First-principles data

With B3LYP-D4/C-PCM, we obtain for the aqueous Si(OH)3-N(CH3)2 + HF2⁻ reaction (Si–N cleavage, SiCN cluster model) (with 3 extra explicit water molecules and 1 M etchant, via an associative route) (remark: this method missed its lab check; ωB97M-V's Si-N barriers are far below those from measured etch rates) an increase in Gibbs energy at 25 °C across the pair of points setting the barrier in ωB97M-V of 39.0 kJ mol⁻¹.
Calculations on the aqueous cleavage of the Si-O bond of Si(OH)-O at a corner of the cube Si8O12, whose other corners bear H (a cluster model of SiO2) by OH⁻ (with 3 extra explicit water molecules and 1 M etchant, via an associative route) with B3LYP-D4/C-PCM (remark: this method missed its lab check) yield an increase in Gibbs energy at 25 °C across the pair of points setting the barrier in ωB97M-V of 78.4 kJ mol⁻¹.
Calculations on H3PO4-mediated Ge–O bond scission in the GeO2 model cluster Ge(OH)2F-OGe(OH)3 in water (with 3 extra explicit water molecules and 1 M etchant, via an associative route) with B3LYP-D4/C-PCM (remark: this method missed its lab check) yield an increase in Gibbs energy at 25 °C across the pair of points setting the barrier in ωB97M-V of 38.5 kJ mol⁻¹.
Calculations on the aqueous cleavage of the Si-O bond of Si(OH)F2-OSiH3 (a cluster model of SiO2) by HF with HCl (3 further explicit waters, etchant at 1 mol/L, its parts already together, associative path) with B3LYP-D4/C-PCM (remark: this method missed its lab check) yield an increase in Gibbs energy at 25 °C across the pair of points setting the barrier in ωB97M-V of 48.6 kJ mol⁻¹.
With B3LYP-D4/C-PCM, we obtain for the aqueous cleavage of the Si-O bond of Si(CH3)3-OSiH3 (a cluster model of a low-k organosilicate) by water (helped by F⁻) (3 further explicit waters, etchant at 1 mol/L, direct path with no adduct) (remark: this method missed its lab check) an increase in Gibbs energy at 25 °C across the pair of points setting the barrier in ωB97M-V of 125.2 kJ mol⁻¹.
Calculations on splitting of Si(OSiH3)2(CH3)–OSiH3 (a cluster mimicking low-k organosilica) at the Si–O bond by H2PO4⁻ under aqueous conditions (with 3 extra explicit water molecules and 1 M etchant, via an associative route) with B3LYP-D4/C-PCM (remark: this method missed its lab check) yield an increase in Gibbs energy at 25 °C across the pair of points setting the barrier in ωB97M-V of 81.1 kJ mol⁻¹.
With B3LYP-D4/C-PCM, we obtain for the aqueous reaction between the HF2⁻ anion and Si(OH)3-CH2SiH3 (a cluster analogue of SiC or SiCO) that breaks the Si–C linkage (with 6 extra explicit water molecules and 1 M etchant, via an associative route) (remark: this method missed its lab check) an increase in Gibbs energy at 25 °C across the pair of points setting the barrier in ωB97M-V of 161.2 kJ mol⁻¹.
Calculations on aqueous-phase Si–O hydrolysis of the borosilicate glass model SiF3–OB(OH)2 with H3O⁺ as the acid (with 3 extra explicit water molecules and 1 M etchant, via an associative route) with B3LYP-D4/C-PCM (remark: this method missed its lab check; a lower path may exist; probably too high, as the hydronium must stay beside the bond) yield an increase in Gibbs energy at 25 °C across the pair of points setting the barrier in ωB97M-V of 67.6 kJ mol⁻¹.